Simulation summary

We ran PET-MAD-S 1.6 (machine-learned potential) on MgHgS2 (P3m1) (remark: without LO-TO splitting) and found that its highest zone-center phonon is 326 cm⁻¹.